1. FrKGaAgCl6 (F-43m), on the lattice of FrKScAgCl6: RS-DDH onset of strong absorption (10 per μm) 5.102 eV, reflectance at 589 nm 7.744 %, refractive index at 589 nm 1.771, extinction coefficient at 589 nm 0.000, refractive index at 193 nm 1.809, extinction coefficient at 193 nm 0.221
2. BiSeCl (P21/m): rev-vdW-DF2 onset of strong absorption (10 per μm) 2.372 eV, reflectance at 589 nm 34.11 %, refractive index at 589 nm 3.797, extinction coefficient at 589 nm 0.194, refractive index at 193 nm 0.664, extinction coefficient at 193 nm 1.325
3. Ga3SbSe2Te4 (Pm): r²SCAN+D3(BJ) onset of strong absorption (10 per μm) 1.161 eV, reflectance at 589 nm 41.80 %, refractive index at 589 nm 4.147, refractive index at 193 nm 1.468, extinction coefficient at 193 nm 2.007
4. PbTiAs2O8 (P-3): DD-RSH-CAM onset of strong absorption (10 per μm) 5.712 eV, reflectance at 589 nm 11.11 %, refractive index at 589 nm 2.000, extinction coefficient at 589 nm 0.000, refractive index at 193 nm 2.830, extinction coefficient at 193 nm 0.483
5. Bi2TeO6 (Aea2): HSE onset of strong absorption (10 per μm) 4.018 eV, reflectance at 589 nm 15.42 %, refractive index at 589 nm 2.293, extinction coefficient at 589 nm 0.000, refractive index at 193 nm 2.745, extinction coefficient at 193 nm 1.220
6. HfGeO4 (Cmmm), -3.6% biaxial strain in (100), no Poisson relaxation: r²SCAN onset of strong absorption (10 per μm) 5.863 eV, reflectance at 589 nm 12.09 %, refractive index at 589 nm 2.066, extinction coefficient at 589 nm 0.000, refractive index at 193 nm 2.584, extinction coefficient at 193 nm 0.454
7. SbOCl (P4/nmm): r²SCAN+D4 onset of strong absorption (10 per μm) 3.807 eV, reflectance at 589 nm 20.27 %, refractive index at 589 nm 2.638, extinction coefficient at 589 nm 0.000, refractive index at 193 nm 1.887, extinction coefficient at 193 nm 2.115
8. HfTiGe2O8 (I-4), -1.6% (001) biaxial strain: GGA-PBEsol onset of strong absorption (10 per μm) 2.937 eV, reflectance at 589 nm 18.84 %, refractive index at 589 nm 2.534, extinction coefficient at 589 nm 0.000, refractive index at 193 nm 2.298, extinction coefficient at 193 nm 1.270
9. Pb2Cd3SnSe6 (P3m1): LAK onset of strong absorption (10 per μm) 1.580 eV, reflectance at 589 nm 42.64 %, refractive index at 589 nm 4.454, extinction coefficient at 589 nm 1.146, refractive index at 193 nm 1.104, extinction coefficient at 193 nm 1.381
10. SnSe (I4/mmm), on the lattice of PbSe: HSE12 onset of strong absorption (10 per μm) 1.568 eV, reflectance at 589 nm 48.17 %, refractive index at 589 nm 5.262, extinction coefficient at 589 nm 1.180, refractive index at 193 nm 0.855, extinction coefficient at 193 nm 1.458; vs expt.: unstrained SnSe (orthorhombic distorted rock salt, Pnma): refractive index 3.9 (300 K)
11. chalcopyrite CdGeP2 (I-42d), +0.8% (110) biaxial strain: GGA-PBEsol onset of strong absorption (10 per μm) 1.699 eV, reflectance at 589 nm 43.75 %, refractive index at 589 nm 4.204, extinction coefficient at 589 nm 1.677, refractive index at 193 nm 1.334, extinction coefficient at 193 nm 2.527; vs expt.: unstrained CdGeP2 (chalcopyrite, I-42d): refractive index 3.15 (at 10600 nm)
12. Xe (Im-3m), at 1.5 GPa: HSE06+D3 onset of strong absorption (10 per μm) 8.271 eV, reflectance at 589 nm 5.326 %, refractive index at 589 nm 1.600, extinction coefficient at 589 nm 0.000, refractive index at 193 nm 1.817, extinction coefficient at 193 nm 0.000; vs expt.: Xe (solid, Fm-3m) at ambient pressure: refractive index 1.49 (40 K)